Calculated properties

crystal, space group, method, remark, "E_mix (ref. ThOSe and ThOS, both P4/nmm) [meV per atom]"
Th₄O₄SeS₃, "I4mm, no. 107", HSE03, doubtful: it includes the strain energy of another functional's geometry, 8.438